Simulation summary

argutite (germanium dioxide), complex of a Si-for-Ge substitution and a Ga-for-Ge substitution, charge 0, spin 1/2, about Cs symmetry, nucleus: Ge with 6 O at 1.88 to 1.93 Å, 4.29 Å from the atom with the most spin / HSE06 / quadrupole coupling eQVzz/h of ⁷³Ge 15.7 MHz / field-gradient asymmetry η 0.44 / net spin on the atom (in its Voronoi cell) -0.001 electrons